* rutile-type O₂Si, (001) slab, 5.4 Å thick film: DFT (PBE) ionization potential 7.91 eV [expt.: O2Si (amorphous): ionisation energy 9.4 eV]
* TeYb, (001)-oriented film, ca. 12 Å thick: DFT (PBEsol) (remark: 4f levels left out) ionization potential 4.77 eV
* AsIn, (110)-oriented film, thickness ~9 Å, Sb replacing the outermost As atoms: revTPSS ionization potential 4.47 eV
* CdMgSe₅Zn₃ in R3m, rhombohedral, (11-20) slab, 8.2 Å thick film: WC ionization potential 5.83 eV
* C in Fd-3m, (110) surface, 3.8 Å film, hydrogen-capped: vdW-DF2 ionization potential 4.49 eV
* beta-MgCl2 in P-3m1, sheet, 2 layers: rVV10 ionization potential 8.27 eV
* GeSiSn₂ in C2/m, monoclinic, (001) slab, hydrogen-terminated film, 22.5 Å thick: PBE+D3 ionization potential 4.29 eV
* Cd₂Te₃Zn in P3m1, trigonal, (11-20) slab, 9.0 Å thick film: DFT (PBEsol) ionization potential 5.27 eV
* AgCl₂Cu in P3m1, trigonal, (11-20) slab, 3.9 Å thick film: DFT (PBEsol) ionization potential 5.22 eV
* rocksalt BaO, (001) slab, 5.5 Å thick film: WC ionization potential 2.38 eV [expt.: BaO (Fm-3m): ionisation energy 5 eV (photoemission threshold)]
* rocksalt ClK, (001) slab, 18.7 Å thick film: r²SCAN+D3(BJ) ionization potential 6.56 eV [expt.: ClK (Fm-3m): ionisation energy 8.72 eV (photoelectric threshold)]
* phenacite-type Ge₃N₄, (0001) slab, 7.7 Å thick film: PBE0@PBE ionization potential 7.17 eV